- amorphous Ta2O5 with 4.7 OH per nm², carrying the product of O-H* + Ru(cymene)(chd) → O-Ru(cymene)(chd·H)*, reaction Ru(cymene)(chd·H)* + H2 → RuH(cymene)* + chd·H2, 1.27 nm² cell, gas at 10 Pa: transition-state theory on ωB97M-V//r2SCAN+rVV10 (remark: not checked against measurements; a higher saddle may lie on the way; a lower path may exist; one patch of a glass that a learned potential made; other bonds change too; the saddle may be that of another motion; the slab has a lower form) log10 of net reaction events per site per second at 150 °C, disregarding competing reactions -7.7, log10 of net reaction events per site per second at 250 °C, disregarding competing reactions -5.6, log10 of net reaction events per site per second at 350 °C, disregarding competing reactions -4.1, log10 of net reaction events per site per second at 450 °C, disregarding competing reactions -3.1
- surface-hydroxylated ($\bar{1}$11)-oriented monoclinic HfO$_{2}$ carrying 2.3 terminally bound and 2.3 bridged OH per nm², reaction O-H* + Hf(NEtMe)4 → O-Hf(NEtMe)3* + HNEtMe (Hf(NEtMe)4 = tetrakis(ethylmethylamido)hafnium), surface cell area 1.31 nm², p = 10 Pa: transition-state theory on ωB97M-V//r2SCAN+rVV10 (remark: r2SCAN+rVV10 missed its lab check on sticking probabilities) log10 of net reaction events per site per second at 150 °C, disregarding competing reactions 4.1, log10 of net reaction events per site per second at 250 °C, disregarding competing reactions 4.1, log10 of net reaction events per site per second at 350 °C, disregarding competing reactions 4.0, log10 of net reaction events per site per second at 450 °C, disregarding competing reactions 4.0
- bare TiN(100), reaction Si2Cl6 → SiCl3* + SiCl3* at a full inhibitor layer of butanethiol (bound by BuSH → C4H9S* + ½ H2; 5.6 per nm²), less one molecule per cell,, 1.78 nm² cell, gas at 10 Pa: transition-state theory on rev-vdW-DF2//r2SCAN+rVV10 (remark: not checked against measurements; from a constrained structure, not a true saddle; the final products' energy is unknown; the reference layer relaxed to a lower form; with estimated vibrations) log10 of net reaction events per site per second at 250 °C, disregarding competing reactions -31.4, log10 of net reaction events per site per second at 400 °C, disregarding competing reactions -24.7, log10 of net reaction events per site per second at 550 °C, disregarding competing reactions -20.4
- clean Cu(111), reaction [C8H17S]* + Ru(tmm)(CO)3 → [C8H17S]Ru(tmm)(CO)2* + CO (Ru(tmm)(CO)3 = tricarbonyl(trimethylenemethane)ruthenium) at a full inhibitor layer of 1-octanethiol (bound by OctSH → C8H17S* + ½ H2; 6.1 per nm²), surface cell area 1.48 nm², p = 10 Pa: transition-state theory on r2SCAN+rVV10 (remark: not checked against measurements; from a constrained structure, not a true saddle; the final products' energy is unknown; with estimated vibrations) log10 of net reaction events per site per second at 150 °C, disregarding competing reactions -109.5, log10 of net reaction events per site per second at 250 °C, disregarding competing reactions -88.8, log10 of net reaction events per site per second at 350 °C, disregarding competing reactions -74.7
- clean Ru(0001), reaction HfCp2Me2 → C12H15Hf* + H* (by C-H scission; HfCp2Me2 = bis(cyclopentadienyl)dimethylhafnium) at a full inhibitor layer of butanethiol (bound by BuSH → C4H9S* + ½ H2; 5.7 per nm²), less one molecule per cell,, surface cell area 1.57 nm², p = 10 Pa: transition-state theory on r2SCAN+rVV10 (remark: not checked against measurements; an unconfirmed saddle; assumes that the H is carried off; the inhibitors move aside, over an unknown barrier; with estimated vibrations) log10 of net reaction events per site per second at 150 °C, disregarding competing reactions -13.9, log10 of net reaction events per site per second at 250 °C, disregarding competing reactions -11.9, log10 of net reaction events per site per second at 350 °C, disregarding competing reactions -10.5
- Cu2O(100) with 5.6 bridging OH per nm² (a model of copper's native oxide), carrying the product of O-H* + Ru(EtCp)(NC4H4) → O-Ru(EtCp)* + pyrrole, reaction Ru(EtCp)* + H2 → RuH(EtCp)* + H* (with that H on an atom that held the fragment), surface cell area 1.43 nm², p = 10 Pa: transition-state theory on r2SCAN+rVV10 (remark: not checked against measurements; a lower path may exist; the precursor's own reaction is doubtful; the product can fall back, so it assumes a further step that takes 1 s; with estimated vibrations) log10 of net reaction events per site per second at 150 °C, disregarding competing reactions -18.2, log10 of net reaction events per site per second at 250 °C, disregarding competing reactions -16.7, log10 of net reaction events per site per second at 350 °C, disregarding competing reactions -15.7, log10 of net reaction events per site per second at 450 °C, disregarding competing reactions -14.9
- amorphous Si$_{3}$N$_{4}$ surface with 4.3 NH$_{2}$ nm⁻² and 4.3 NH nm⁻², reaction [C7H5O2]* + Hf(NMe2)4 → NMe2* + [C7H5O2]Hf(NMe2)3 (Hf(NMe2)4 = tetrakis(dimethylamido)hafnium) at a full inhibitor layer of benzoic acid (bound by PhCOOH + NH2* → C7H5O2* + NH3; 4.3 per nm²), surface cell area 1.16 nm², p = 10 Pa: transition-state theory on r2SCAN+rVV10 (remark: not checked against measurements; from a constrained structure, not a true saddle; its edge-sharing tetrahedra may be unusually reactive; one patch of a glass that a learned potential made; the final products' energy is unknown; the slab has a lower form; with estimated vibrations) log10 of net reaction events per site per second at 150 °C, disregarding competing reactions -113.1, log10 of net reaction events per site per second at 250 °C, disregarding competing reactions -92.8, log10 of net reaction events per site per second at 350 °C, disregarding competing reactions -79.0
- clean W(110), reaction AlEt3 → C6H14Al* + H* (by C-H scission; AlEt3 = triethylaluminium) at a full inhibitor layer of aniline (bound by aniline → C6H6N* + ½ H2; 2.7 per nm²), surface cell area 1.48 nm², p = 10 Pa: transition-state theory on rev-vdW-DF2//r2SCAN+rVV10 (remark: not checked against measurements; an unconfirmed saddle; assumes that the H is carried off; the inhibitors move aside, over an unknown barrier; with estimated vibrations) log10 of net reaction events per site per second at 150 °C, disregarding competing reactions -7.6, log10 of net reaction events per site per second at 250 °C, disregarding competing reactions -6.8, log10 of net reaction events per site per second at 350 °C, disregarding competing reactions -6.2
- H/Si(110) (1 H on each first-layer Si), reaction Ge2H6 → GeH2(GeH3)* + H* (opening one of the surface's Si-Si bonds), surface cell area 1.25 nm², p = 10 Pa: transition-state theory on ωB97M-V//r2SCAN+rVV10 (remark: r2SCAN+rVV10 missed its lab check on sticking probabilities; a higher saddle may lie on the way; other bonds change too; the product can fall back, so it assumes a further step that takes 1 s) log10 of net reaction events per site per second at 150 °C, disregarding competing reactions -28.1, log10 of net reaction events per site per second at 250 °C, disregarding competing reactions -22.6, log10 of net reaction events per site per second at 350 °C, disregarding competing reactions -18.9, log10 of net reaction events per site per second at 450 °C, disregarding competing reactions -16.5
- Mo(110) with a (2×1) array of threefold-coordinated O adatoms at a coverage of 0.5 ML, reaction HfCl4 → HfCl3* + Cl* at a full inhibitor layer of (dimethylamino)trimethylsilane (bound by SiMe3(NMe2) → SiC3H9* + C2H6N*; 1.1 per nm²), less one molecule per cell,, surface cell area 1.82 nm², p = 10 Pa: transition-state theory on rev-vdW-DF2//r2SCAN+rVV10 (remark: not checked against measurements; from a constrained structure, not a true saddle; the product can fall back, so it assumes a further step that takes 1 s; with estimated vibrations) log10 of net reaction events per site per second at 150 °C, disregarding competing reactions 2.9, log10 of net reaction events per site per second at 250 °C, disregarding competing reactions 2.4, log10 of net reaction events per site per second at 350 °C, disregarding competing reactions 2.0
- amorphous SiO$_{2}$ with 4.1 OH/nm², reaction O-H* + MoCl5 → O-MoCl4* + HCl at a full inhibitor layer of octylphosphonic acid (bound by OctPO3H2 + OH* → PC8H18O3* + H2O; 4.1 per nm²), less one molecule per cell,, surface cell area 1.45 nm², p = 10 Pa: transition-state theory on rev-vdW-DF2//r2SCAN+rVV10 (remark: not checked against measurements; an unconfirmed saddle; one patch of a glass that a learned potential made; the reference layer relaxed to a lower form; the separated products may be too high; the slab has a lower form; with estimated vibrations) log10 of net reaction events per site per second at 250 °C, disregarding competing reactions -6.9, log10 of net reaction events per site per second at 400 °C, disregarding competing reactions -5.6, log10 of net reaction events per site per second at 550 °C, disregarding competing reactions -4.7
- amorphous WO3 with 4.1 OH per nm² (a model of tungsten's native oxide), reaction O-[C5H13O2Si]* + HfCl4 → O-HfCl3* + [C5H13O2Si]Cl at a full inhibitor layer of trimethoxy(propyl)silane (bound by Si(nPr)(OMe)3 + H* → SiC5H13O2* + CH4O; 2.0 per nm²), less one molecule per cell,, 1.46 nm² cell, gas at 10 Pa: transition-state theory on r2SCAN+rVV10 (remark: not checked against measurements; a higher saddle may lie on the way; an unconfirmed saddle; one patch of a glass that a learned potential made; the by-product is still bonded; with estimated vibrations) log10 of net reaction events per site per second at 150 °C, disregarding competing reactions -17.3, log10 of net reaction events per site per second at 250 °C, disregarding competing reactions -11.5, log10 of net reaction events per site per second at 350 °C, disregarding competing reactions -8.4
- w-CoO(0001) with a bridging OH density of 5.7 × 10¹⁴ cm⁻² (Co native oxide model), reaction C3H9OSi* + H2O → C3H10OSi + OH* at a full inhibitor layer of (dimethylamino)trimethylsilane (bound by SiMe3(NMe2) + H* → SiC3H9* + C2H7N; 2.8 per nm²), surface cell area 1.40 nm², p = 10 Pa: transition-state theory on r2SCAN+rVV10 (remark: this method missed its lab check on layers' densities and losses; a higher saddle may lie on the way; includes a rearrangement of the surface; the saddle may be that of another motion; the top comes before the co-reactant splits) log10 of net reaction events per site per second at 150 °C, disregarding competing reactions -3.2, log10 of net reaction events per site per second at 250 °C, disregarding competing reactions -2.1, log10 of net reaction events per site per second at 350 °C, disregarding competing reactions -1.7, log10 of net reaction events per site per second at 450 °C, disregarding competing reactions -1.4
- native oxide of molybdenum, modeled as amorphous MoO$_{3}$ with 4.1 OH per nm², reaction O-H* + Ru(cymene)(chd) → O-Ru(cymene)(chd·H)* (Ru(cymene)(chd) = (1,3-cyclohexadiene)(p-cymene)ruthenium), surface cell area 1.46 nm², p = 10 Pa: transition-state theory on HSE06-D3(BJ)//r2SCAN+rVV10 (remark: r2SCAN+rVV10 missed its lab check on sticking probabilities; a lower path may exist; an upper limit; from a constrained structure, not a true saddle; one patch of a glass that a learned potential made; the product can fall back, so it assumes a further step that takes 1 s; with estimated vibrations) log10 of net reaction events per site per second at 150 °C, disregarding competing reactions -7.2, log10 of net reaction events per site per second at 250 °C, disregarding competing reactions -5.9, log10 of net reaction events per site per second at 350 °C, disregarding competing reactions -6.5, log10 of net reaction events per site per second at 450 °C, disregarding competing reactions -7.7
- amorphous TiO$_{2}$ with 4.1 OH/nm², reaction O-H* + Si(nPr)(OMe)3 → O-Si(nPr)(OMe)2* + MeOH (Si(nPr)(OMe)3 = trimethoxy(propyl)silane), surface cell area 1.46 nm², p = 10 Pa: transition-state theory on ωB97M-V//r2SCAN+rVV10 (remark: r2SCAN+rVV10 missed its lab check on sticking probabilities; one patch of a glass that a learned potential made; the saddle covers only part of the step; the saddle may be that of another motion) log10 of net reaction events per site per second at 150 °C, disregarding competing reactions 4.2, log10 of net reaction events per site per second at 250 °C, disregarding competing reactions 3.5, log10 of net reaction events per site per second at 350 °C, disregarding competing reactions 2.4, log10 of net reaction events per site per second at 450 °C, disregarding competing reactions 1.5